With RPBE, we obtain for a cubic NpPd₇(111) slab in Fm3̄m a H adsorption energy (RPBE) of -0.47 eV, an O adsorption energy (RPBE) of -0.50 eV and a RPBE adsorption energy of H relative to that of O of 0.03 eV.